Formula	Case	Theory	Remark	ΔE_VBM (doped minus undoped, host cores aligned) [eV]	Bloch spectral weight of the VB edge [%]	Al character of the VBM [%]	Doping-induced conduction band edge shift (aligned at the host cores) [eV]	Fraction of spectral weight preserved at the conduction band edge [%]	Al-projected weight of the conduction-band edge [%]
Si (Fd-3m) with Al on 3.12% of the Si sites (1.5×10²¹ cm⁻³)	periodic array of neutral dopants, at the undoped r2SCAN lattice, no spin-orbit coupling	HSE06 on r2SCAN geometries	not checked against measurements	0.208	93	4.9	0.079	99	2.2